Relaxed structures from a DFT study of As on Si's site at the Si core of the 90° Shockley partial in SiC (F-43m)

They can include metastable forms and reference structures, such as a clean host or a free molecule. Learned potentials proposed many of the starting structures, and made any amorphous part.

The defect in the dipole's cell (AsC288Si287, charge -1), relaxed in r2SCAN:
576
Lattice="15.0888 -15.1411 0.0158 16.9147 15.1411 -0.0209 0 0 12.3218" pbc="T T T"
Si 17.453 -12.28 0.014
C 12.052 -10.416 0.01
Si 13.831 -9.775 0.009
C 8.441 -7.883 0.017
C 13.819 -7.884 0.007
Si 15.603 -7.25 0.006
C 15.641 -5.365 0.006
C 20.924 -5.379 0.006
Si 22.696 -4.783 0.022
Si 6.603 -4.704 0.013
Si 17.426 -4.73 0.004
C 22.75 -2.899 0.024
C 27.844 -2.918 0.007
C 6.528 -2.805 0.009
C 12.196 -2.826 0.001
C 17.535 -2.844 0.001
Si 2.872 -2.201 0.014
Si 14.035 -2.199 0.002
C 2.621 -0.309 0.03
C 14.298 -0.314 0.004
Si 0.807 0.322 0.003
Si 6.057 0.372 0.036
C 16.284 2.213 -0.002
C 27.265 2.157 0.005
Si 18.084 2.842 -0.005
Si 29.039 2.831 -0.006
Si 12.834 2.896 0.001
C 18.158 4.736 0.001
C 23.549 4.683 0.029
C 12.87 4.763 0.006
Si 25.349 5.331 0.005
Si 14.636 5.375 0.003
Si 19.952 5.354 0.005
C 9.34 7.242 -0.003
C 14.638 7.255 0.006
C 19.969 7.255 0.002
Si 11.106 7.851 0.019
Si 16.403 7.885 0
Si 21.758 7.885 0.007
C 11.081 9.714 0.047
C 16.364 9.775 -0.004
C 21.732 9.791 -0.004
Si 12.827 10.354 0.006
Si 18.128 10.406 -0.007
C 18.03 12.299 -0.015
Si 14.468 12.907 -0.018
Si 10.929 0.493 0.141
Si 23.539 2.757 0.065
Si 24.519 -2.323 0.171
C 25.056 -0.499 0.606
Si 8.828 0.502 1.17
C 26.59 -0.495 1.316
C 13.05 -12.935 1.546
Si 14.81 -12.293 1.55
C 14.736 -10.406 1.548
C 20.031 -10.366 1.531
Si 16.501 -9.766 1.548
C 11.127 -7.888 1.547
C 16.488 -7.885 1.546
C 21.775 -7.881 1.538
Si 12.926 -7.251 1.549
Si 18.256 -7.245 1.544
C 12.963 -5.354 1.548
C 18.288 -5.368 1.544
C 7.549 -5.3 1.548
Si 9.368 -4.667 1.512
Si 14.769 -4.727 1.545
Si 20.061 -4.748 1.546
C 20.147 -2.868 1.54
C 14.878 -2.838 1.548
C 9.408 -2.736 1.451
Si 11.343 -2.153 1.525
Si 16.694 -2.202 1.541
C 22.171 -0.38 1.49
C 16.939 -0.317 1.526
Si 18.76 0.313 1.497
Si 30.17 0.313 1.51
C 3.26 2.229 1.533
C 13.653 2.22 1.542
C 18.964 2.202 1.529
C 8.452 2.315 1.466
Si 15.434 2.849 1.54
Si 20.793 2.805 1.533
Si 4.979 2.909 1.522
Si 10.209 2.947 1.527
C 15.5 4.738 1.542
C 20.849 4.711 1.543
C 26.242 4.666 1.539
C 10.222 4.794 1.538
Si 6.697 5.407 1.51
Si 11.996 5.379 1.545
Si 17.28 5.367 1.541
C 17.293 7.261 1.541
C 22.667 7.252 1.55
Si 13.751 7.871 1.547
Si 19.073 7.889 1.541
C 13.714 9.749 1.548
C 19.042 9.788 1.536
Si 15.463 10.393 1.536
Si 20.821 10.426 1.536
C 15.37 12.28 1.523
Si 17.107 12.929 1.524
C 16.888 14.821 1.517
Si 11.127 -9.802 1.551
Si 23.546 -7.291 1.551
Si 7.544 -7.235 1.558
C 23.54 -5.445 1.559
Si 25.289 -4.838 1.625
C 3.825 -2.813 1.556
Si 21.919 -2.269 1.553
Si 26.962 -2.33 1.554
Si 5.611 -2.153 1.572
C 5.339 -0.26 1.613
C 11.764 -0.298 1.592
Si 3.478 0.345 1.564
Si 13.513 0.328 1.562
Si 26.263 2.729 1.552
Si 22.653 5.328 1.568
C 11.99 7.242 1.556
C 25.261 -2.995 1.715
C 24.382 2.108 1.656
Si 23.916 0.234 1.868
C 9.097 -0.281 2.892
Si 8.603 -2.112 3.023
C 29.278 -0.337 3.01
Si 21.336 0.271 3.019
Si 27.398 0.265 2.963
Si 7.582 2.949 3.016
C 7.581 4.801 3.042
C 15.713 -12.926 3.088
Si 17.46 -12.282 3.092
C 12.048 -10.422 3.089
C 17.394 -10.402 3.087
Si 13.83 -9.779 3.087
Si 19.146 -9.755 3.082
C 8.441 -7.885 3.096
C 13.82 -7.888 3.086
C 19.129 -7.887 3.083
Si 15.602 -7.252 3.085
Si 20.892 -7.269 3.08
Si 10.236 -7.231 3.085
C 15.641 -5.367 3.085
C 20.9 -5.415 3.085
C 10.257 -5.305 3.072
Si 22.665 -4.843 3.092
Si 12.08 -4.705 3.087
Si 17.426 -4.73 3.083
Si 6.654 -4.644 3.094
C 22.673 -3.018 3.089
C 27.847 -2.904 3.102
C 12.163 -2.807 3.096
C 17.533 -2.848 3.08
C 6.644 -2.673 3.093
Si 2.866 -2.201 3.088
Si 14.028 -2.191 3.091
Si 19.32 -2.22 3.077
C 2.623 -0.307 3.085
C 14.303 -0.312 3.112
C 19.546 -0.333 3.056
Si 0.819 0.324 3.069
Si 10.879 0.348 3.092
Si 16.109 0.321 3.086
C 11.019 2.239 3.06
C 16.29 2.212 3.078
C 21.659 2.159 3.096
C 27.241 2.163 3.064
C 5.824 2.349 3.068
Si 18.09 2.841 3.073
Si 29.027 2.821 3.06
Si 12.8 2.853 3.076
C 12.851 4.735 3.084
C 18.163 4.737 3.078
C 23.546 4.682 3.128
Si 25.349 5.327 3.086
Si 9.346 5.4 3.074
Si 14.625 5.361 3.082
Si 19.959 5.357 3.082
C 14.631 7.245 3.085
C 9.338 7.252 3.083
C 19.978 7.265 3.08
Si 11.109 7.846 3.102
Si 16.399 7.88 3.08
Si 21.771 7.9 3.085
C 11.09 9.699 3.129
C 16.36 9.771 3.077
C 21.762 9.828 3.076
Si 12.826 10.356 3.094
Si 18.124 10.404 3.074
C 18.025 12.296 3.064
Si 14.463 12.916 3.055
Si 6.02 0.5 3.217
Si 23.529 2.759 3.185
Si 24.353 -2.347 3.268
C 23.845 -0.515 3.731
Si 8.116 0.509 4.249
C 22.305 -0.501 4.404
C 26.733 -0.382 4.547
C 8.442 2.32 4.549
C 13.035 -12.939 4.622
Si 14.803 -12.298 4.627
C 14.732 -10.41 4.629
C 20.03 -10.363 4.631
Si 11.145 -9.779 4.63
Si 16.499 -9.769 4.626
C 11.137 -7.875 4.624
C 16.485 -7.887 4.626
C 21.776 -7.88 4.621
Si 23.546 -7.281 4.637
Si 7.544 -7.235 4.638
Si 12.931 -7.247 4.624
Si 18.253 -7.249 4.623
C 12.968 -5.354 4.622
C 18.283 -5.375 4.624
C 23.542 -5.428 4.645
C 7.55 -5.304 4.633
Si 20.055 -4.761 4.623
Si 9.365 -4.668 4.622
Si 14.772 -4.728 4.626
C 20.132 -2.89 4.621
C 3.806 -2.832 4.623
C 14.885 -2.844 4.624
C 9.401 -2.737 4.62
Si 21.901 -2.326 4.611
Si 26.957 -2.273 4.632
Si 5.575 -2.154 4.625
Si 16.696 -2.202 4.62
C 16.942 -0.318 4.622
Si 3.415 0.336 4.643
Si 13.447 0.339 4.645
Si 18.741 0.317 4.604
Si 30.148 0.31 4.569
C 3.253 2.229 4.622
C 13.642 2.222 4.621
C 18.952 2.207 4.617
Si 15.431 2.845 4.618
Si 20.775 2.82 4.621
Si 26.334 2.808 4.637
Si 4.977 2.913 4.616
Si 10.203 2.901 4.598
C 15.498 4.736 4.621
C 20.842 4.722 4.627
C 26.277 4.711 4.622
C 10.218 4.766 4.609
Si 22.646 5.339 4.648
Si 6.699 5.404 4.593
Si 11.99 5.369 4.626
Si 17.279 5.363 4.619
C 11.988 7.235 4.638
C 17.291 7.257 4.62
C 22.665 7.259 4.63
Si 13.75 7.865 4.627
Si 19.071 7.884 4.62
C 13.716 9.741 4.627
C 19.037 9.781 4.613
Si 15.462 10.394 4.615
Si 20.815 10.417 4.613
C 15.368 12.285 4.602
Si 17.107 12.93 4.601
C 16.887 14.823 4.582
Si 25.298 -4.827 4.684
C 25.276 -2.975 4.74
Si 11.3 -2.156 4.653
C 5.159 -0.287 4.679
C 11.578 -0.27 4.694
C 24.555 2.141 4.742
Si 24.985 0.26 4.954
C 7.828 -0.282 5.965
Si 21.509 0.261 6.049
Si 8.328 -2.142 6.095
C 19.636 -0.337 6.103
C 29.36 -0.34 6.125
Si 27.563 0.264 6.081
C 21.69 2.16 6.138
C 5.877 2.256 6.144
Si 7.594 2.938 6.099
C 7.58 4.79 6.128
Si 9.349 5.389 6.147
C 18.028 12.298 6.145
Si 14.468 12.907 6.143
C 15.706 -12.927 6.17
Si 17.452 -12.28 6.168
C 12.052 -10.416 6.171
C 17.393 -10.397 6.168
Si 13.831 -9.775 6.17
Si 19.144 -9.738 6.161
C 8.441 -7.882 6.178
C 13.819 -7.884 6.168
C 19.135 -7.869 6.164
Si 10.238 -7.242 6.165
Si 15.603 -7.25 6.167
Si 20.903 -7.25 6.161
C 15.641 -5.365 6.167
C 20.924 -5.38 6.167
C 10.269 -5.329 6.152
Si 22.696 -4.783 6.183
Si 6.603 -4.704 6.17
Si 12.091 -4.715 6.163
Si 17.426 -4.73 6.164
C 22.75 -2.9 6.185
C 27.844 -2.918 6.168
C 6.527 -2.806 6.164
C 12.195 -2.826 6.161
C 17.535 -2.844 6.162
Si 2.87 -2.201 6.168
Si 14.035 -2.199 6.163
Si 19.331 -2.217 6.153
C 2.61 -0.31 6.188
C 14.297 -0.315 6.164
Si 0.802 0.322 6.162
Si 16.098 0.324 6.152
Si 6.06 0.366 6.152
C 16.284 2.213 6.159
C 27.265 2.157 6.166
C 11.076 2.341 6.153
Si 18.084 2.842 6.155
Si 23.539 2.757 6.226
Si 29.039 2.831 6.154
Si 12.834 2.896 6.16
C 18.157 4.736 6.162
C 23.549 4.683 6.189
C 12.87 4.763 6.166
Si 25.349 5.332 6.166
Si 14.636 5.374 6.163
Si 19.952 5.353 6.165
C 9.34 7.242 6.158
C 14.638 7.255 6.167
C 19.968 7.255 6.163
Si 11.106 7.851 6.18
Si 16.403 7.885 6.161
Si 21.757 7.885 6.167
C 11.081 9.714 6.208
C 16.363 9.774 6.156
C 21.731 9.79 6.157
Si 12.827 10.354 6.166
Si 18.127 10.405 6.153
Si 24.519 -2.323 6.332
Si 10.925 0.493 6.298
C 25.056 -0.499 6.767
Si 8.83 0.506 7.323
C 26.59 -0.495 7.477
C 9.408 -2.733 7.612
C 8.454 2.32 7.626
C 13.05 -12.936 7.707
Si 14.808 -12.292 7.71
C 14.735 -10.406 7.709
C 20.032 -10.368 7.694
Si 11.127 -9.802 7.712
Si 16.5 -9.766 7.708
C 11.127 -7.888 7.708
C 16.488 -7.884 7.706
C 21.775 -7.881 7.699
Si 12.926 -7.251 7.71
Si 23.546 -7.291 7.71
Si 7.544 -7.235 7.719
Si 18.256 -7.245 7.704
C 12.963 -5.354 7.709
C 18.288 -5.368 7.704
C 23.54 -5.445 7.72
C 7.549 -5.298 7.708
Si 9.368 -4.665 7.672
Si 14.769 -4.727 7.706
Si 20.061 -4.748 7.707
C 20.147 -2.868 7.7
C 3.821 -2.816 7.714
C 14.878 -2.838 7.709
Si 21.919 -2.269 7.714
Si 26.962 -2.33 7.715
Si 5.608 -2.176 7.72
Si 11.344 -2.155 7.685
Si 16.693 -2.202 7.702
C 22.171 -0.38 7.651
C 5.304 -0.276 7.737
C 16.939 -0.317 7.687
Si 3.45 0.348 7.718
Si 13.513 0.328 7.722
Si 18.76 0.313 7.658
Si 30.169 0.312 7.672
C 3.259 2.23 7.694
C 13.653 2.22 7.702
C 18.964 2.202 7.689
Si 26.263 2.729 7.713
Si 15.434 2.848 7.701
Si 20.793 2.805 7.694
Si 4.975 2.911 7.66
Si 10.214 2.948 7.683
C 15.5 4.738 7.703
C 20.849 4.711 7.704
C 26.242 4.666 7.7
C 10.223 4.795 7.699
Si 22.653 5.328 7.729
Si 6.699 5.408 7.665
Si 11.997 5.38 7.705
Si 17.28 5.366 7.702
C 11.99 7.243 7.717
C 17.293 7.26 7.702
C 22.667 7.252 7.71
Si 13.751 7.871 7.708
Si 19.072 7.887 7.701
C 13.714 9.749 7.709
C 19.04 9.787 7.696
Si 15.462 10.393 7.697
Si 20.819 10.422 7.695
C 15.37 12.28 7.685
Si 17.107 12.929 7.684
C 16.886 14.821 7.678
Si 25.29 -4.838 7.786
C 11.763 -0.3 7.75
C 24.382 2.108 7.817
C 25.261 -2.995 7.876
Si 23.916 0.234 8.029
C 9.093 -0.274 9.062
Si 27.398 0.265 9.124
C 15.713 -12.926 9.249
C 12.048 -10.423 9.25
C 17.393 -10.4 9.248
Si 13.829 -9.779 9.249
Si 19.145 -9.753 9.242
C 13.82 -7.888 9.247
C 19.129 -7.886 9.244
Si 15.602 -7.252 9.246
Si 20.892 -7.268 9.241
Si 10.236 -7.231 9.245
C 15.641 -5.366 9.245
C 20.9 -5.415 9.246
C 10.257 -5.305 9.232
Si 12.081 -4.706 9.248
Si 17.426 -4.73 9.244
C 17.533 -2.848 9.241
Si 2.865 -2.203 9.249
Si 19.32 -2.22 9.238
Si 8.606 -2.116 9.184
C 2.622 -0.307 9.248
C 19.546 -0.333 9.217
C 29.278 -0.337 9.172
Si 0.814 0.325 9.231
Si 10.89 0.35 9.249
Si 16.11 0.321 9.247
Si 21.336 0.271 9.18
C 11.021 2.24 9.221
C 16.29 2.212 9.239
C 27.241 2.163 9.225
C 5.834 2.379 9.231
Si 18.09 2.841 9.234
Si 29.027 2.821 9.221
Si 12.803 2.854 9.237
Si 7.607 2.971 9.165
C 12.851 4.736 9.245
C 18.163 4.737 9.239
C 7.583 4.81 9.205
Si 25.349 5.327 9.247
Si 9.352 5.405 9.234
Si 14.626 5.362 9.243
Si 19.959 5.357 9.243
C 14.632 7.245 9.246
C 9.339 7.254 9.244
C 19.978 7.265 9.241
Si 16.399 7.88 9.241
Si 21.771 7.899 9.246
C 16.36 9.771 9.237
C 21.761 9.828 9.236
Si 18.124 10.403 9.234
C 18.026 12.296 9.225
Si 14.463 12.916 9.217
Si 17.458 -12.279 9.252
C 8.441 -7.885 9.257
Si 22.665 -4.843 9.253
Si 6.653 -4.648 9.254
C 22.673 -3.018 9.25
C 27.847 -2.904 9.263
C 12.164 -2.808 9.257
C 6.64 -2.667 9.252
Si 14.029 -2.191 9.252
C 14.303 -0.311 9.273
C 21.659 2.159 9.257
Si 23.529 2.759 9.346
C 23.546 4.682 9.289
Si 11.11 7.848 9.263
C 11.09 9.699 9.29
Si 12.826 10.357 9.255
Si 24.353 -2.347 9.429
As 6.081 0.481 9.36
C 23.845 -0.515 9.892
Si 8.223 0.514 10.469
C 22.305 -0.501 10.565
C 26.733 -0.382 10.709
Si 30.148 0.31 10.731
C 8.436 2.321 10.71
C 16.888 14.824 10.745
C 13.036 -12.939 10.783
Si 14.803 -12.297 10.789
C 14.732 -10.41 10.79
C 20.03 -10.36 10.79
Si 11.145 -9.78 10.791
Si 16.498 -9.769 10.788
C 11.137 -7.875 10.785
C 16.485 -7.887 10.787
C 21.777 -7.878 10.783
Si 23.547 -7.28 10.799
Si 7.543 -7.236 10.799
Si 12.931 -7.247 10.785
Si 18.253 -7.249 10.784
C 12.968 -5.354 10.783
C 18.283 -5.374 10.785
C 23.542 -5.428 10.806
C 7.549 -5.302 10.794
Si 20.055 -4.761 10.784
Si 25.299 -4.826 10.845
Si 9.366 -4.67 10.783
Si 14.772 -4.728 10.787
C 20.132 -2.89 10.782
C 3.806 -2.832 10.786
C 14.885 -2.843 10.786
C 9.402 -2.738 10.781
Si 21.901 -2.325 10.772
Si 26.957 -2.273 10.793
Si 5.577 -2.175 10.794
Si 11.303 -2.157 10.815
Si 16.696 -2.202 10.781
C 16.942 -0.318 10.783
Si 3.402 0.342 10.805
Si 13.45 0.34 10.807
Si 18.742 0.317 10.765
C 3.255 2.231 10.78
C 13.643 2.223 10.782
C 18.953 2.207 10.778
Si 15.432 2.846 10.779
Si 20.775 2.82 10.782
Si 26.334 2.808 10.798
Si 4.97 2.924 10.797
Si 10.213 2.905 10.759
C 15.498 4.736 10.782
C 20.842 4.722 10.788
C 26.277 4.711 10.783
C 10.217 4.767 10.77
Si 22.646 5.339 10.809
Si 6.7 5.408 10.758
Si 11.992 5.369 10.788
Si 17.28 5.363 10.78
C 11.988 7.235 10.799
C 17.292 7.257 10.781
C 22.664 7.259 10.791
Si 13.751 7.865 10.788
Si 19.071 7.883 10.781
C 13.716 9.741 10.788
C 19.037 9.781 10.774
Si 15.462 10.394 10.777
Si 20.815 10.415 10.776
C 15.369 12.286 10.763
Si 17.108 12.93 10.763
C 25.276 -2.975 10.901
C 5.158 -0.288 10.856
C 11.579 -0.27 10.854
C 24.555 2.141 10.903
Si 24.985 0.26 11.115
C 7.826 -0.283 12.115
Si 21.509 0.261 12.21
Si 27.563 0.264 12.242
C 15.708 -12.927 12.33
C 17.393 -10.397 12.329
Si 19.144 -9.736 12.326
C 19.135 -7.868 12.325
Si 10.238 -7.242 12.326
Si 20.903 -7.249 12.324
C 10.27 -5.33 12.313
Si 12.091 -4.715 12.324
Si 8.331 -2.152 12.258
Si 19.331 -2.216 12.314
C 19.636 -0.337 12.264
C 29.36 -0.34 12.287
Si 16.099 0.324 12.314
C 21.69 2.16 12.299
C 5.875 2.259 12.306
C 11.075 2.342 12.315
Si 7.59 2.942 12.273
C 7.58 4.791 12.289
Si 9.349 5.389 12.311
